[r2SCAN+rVV10] Cl adsorbed on clean In0.5Ga0.5As(110), coverage 4.1 nm⁻², 1.46 nm² cell (remark: a rebuilt layer, which a real surface needn't reach; from a provisional projection; the alloy is an ordered stand-in): mean Cl-In ICOHP (added Cl bonded to 1 Ga and 1 In) = -3.46 eV, mean Cl-In bond order ICOBI (added Cl bonded to 1 Ga and 1 In) = 0.50, mean Cl-Ga ICOHP (added Cl bonded to 1 Ga and 1 In) = -4.40 eV, mean Cl-Ga bond order ICOBI (added Cl bonded to 1 Ga and 1 In) = 0.59